| Formula | Space group | Method | Mean separation ⟨d⟩ between niobium and its 6 closest neighbors [Å] |
|---|---|---|---|
| LuNbSe4 | P2/c | DFT-HSE06 | 2.569 |
| LaNbS4 | C2/c | DFT-HSE06 | 2.467 |